compound, symmetry, theory, "orbital moments (spins along c, V) [μB]", "orbital moments (spins along a, V) [μB]"
TiVSn, I4/mmm, r2SCAN + spin-orbit coupling, -0.022, -0.021